First-principles data

trigonal potassium hexahydridosilicate by r2SCAN+D4 -> electron effective mass 0.45 m₀